Simulation summary

BaZr5N7 [No. 63] by DFT (r2SCAN) -> mean net atomic charge of Ba from Bader analysis 1.39 e, mean net atomic charge of Zr from Bader analysis 2.24 e, mean net atomic charge of N from Bader analysis -1.80 e